Calculated properties

Formula  Symmetry  Theory  Remark  Formation energy [eV atom⁻¹]  observed
PtAgIn4  P4/mmm  SevenNet-l3i5 (machine-learned potential)  -  -0.16  -
Ba2LuAg3O6  P4/mmm  SevenNet-l3i5 (machine-learned potential)  -  -1.56  -
Cs2CdS2O6  R-3m, #166  PBEsol  -  -1.60  -
anatase-type ZrO2  -  optB88-vdW  doubtful: it includes the strain energy of another functional's geometry  -3.74  ZrO2 (phase not stated): formation enthalpy -1097 kJ/mol (298 K)
GaAl2N3  P63mc, #186  LDA  -  -1.43  -
Ca3SiSe  P3m1, #156  r²SCAN  -  -0.96  -
Ga5AlSb6  Cm  PET-OMat-S (machine-learned potential)  -  -0.14  -
Ag2La2Si3O10  I4/mmm, #139  PBE  doubtful: it includes the strain energy of another functional's geometry  -2.35  -
HfSiC2  P-4m2  r2SCAN+rVV10  -  -0.12  -
Fe6ZnSn  P2/m, #10  MACE-MPA-0 (machine-learned potential)  -  0.20  -
PbCdSe2  R-3m, #166  PBEsol  -  -0.50  -
Mg3PH3  Pm-3m, #221  PET-OMat-S (machine-learned potential)  -  -0.14  -